At the DFT-r2SCAN level, tetragonal RuLaPF (space group P4/nmm) shows a states at the Fermi level per eV per atom of its element (La 5d) of 0.92, a states at the Fermi level per eV per atom of its element (La 4f) of 0.22, a states at the Fermi level per eV per atom of its element (Ru 4d) of 0.52, a states at the Fermi level per eV per atom of its element (P 3p) of 0.22 and a states at the Fermi level per eV per atom of its element (F 2p) of 0.039.

According to r²SCAN+rVV10, triclinic GaKBr6 (space group P1) has an electron density of states mass of 6.7 m_e, an effective density of conduction states at 300 K of 4.3e+20 per cm³, a distance to the next conduction band of 1.64 eV, a hole mass of 7.0 m_e, a hole density of states mass of 9.9 m_e and an effective density of valence states at 300 K of 7.8e+20 per cm³.

At the DFT-HSE06 level, BaFeN2 (space group C2/c) shows a calculated least direct gap of 1.23 eV.

According to DFT-r2SCAN, V7Cr (space group I4/mmm) has an electrons per atom (filled shells, V 3d) of 4.0, a band centre from the Fermi level (filled shells, V 3d) of -1.41 eV, an electrons per atom (filled shells, Cr 3d) of 5.3 and a band centre from the Fermi level (filled shells, Cr 3d) of -1.48 eV.

According to DFT-r2SCAN, CaPd6Sn4 (space group P-6m2) has a mean Bader basin volume (Ca) of 14.5 Å³, a mean Bader basin volume (Pd) of 19.8 Å³ and a mean Bader basin volume (Sn) of 19.6 Å³.

According to DFT-r2SCAN, MoCr2Pt8 (space group C2/m) has a formation energy of -0.3 eV/atom.

According to DFT-r2SCAN, tetragonal Ga2MnTi2 (space group P4/mbm) has a nearest neighbours (Ga–Ga) of 2.52 Å, a nearest neighbours (Mn–Ga) of 2.59 Å and a nearest neighbours (Ti–Ga) of 2.59 Å.

At the r²SCAN+rVV10 level, Hf3TiBi4 (space group Pmmn) shows a states at the Fermi level per eV per atom of its element (Hf 5d) of 0.63, a states at the Fermi level per eV per atom of its element (Ti 3d) of 1.19, a states at the Fermi level per eV per atom of its element (Bi 6s) of 0.031 and a states at the Fermi level per eV per atom of its element (Bi 6p) of 0.38.

At the DFT-r2SCAN level, tetragonal FeMnCuS4 (space group P4122) shows a nearest neighbours (Cu–S) of 2.25 Å, a nearest neighbours (Mn–S) of 2.35 Å and a nearest neighbours (Fe–S) of 2.39 Å.

According to r²SCAN+U, triclinic V7P6O24 (space group P-1) has an electron mass (along a) of 12 m_e.

According to DFT-HSE06, cubic Ti3SiN4 (space group Pm-3m) has a sizes of the largest moments within atomic spheres (Ti) of 0.27 μB.

At the DFT-r2SCAN level, Ca5CrN5 (space group C2/m) shows a magnetic moment of 0.0 μB/atom.

At the DFT-r2SCAN level, monoclinic Au4Rh2La3 (space group C2/m) shows a permittivity at 633 nm (ε1) of 1.1 and a permittivity at 633 nm (ε2) of 18.

At the DFT-r2SCAN level, monoclinic CuYSi3 (space group P2/m) shows a volume of 17 Å³/atom.

According to r²SCAN+rVV10, MnNb3Se8 (space group P-6m2) has a states at the Fermi level of 0.35 per eV per atom.

At the DFT-r2SCAN level, cubic CdPd3H (space group Pm-3m) shows a plasma frequency of 5.34 eV, a rms Fermi velocity of 5.07 ×10⁵ m/s and a resistivity times mean free path of 10.7 ×10⁻¹⁶ Ω m².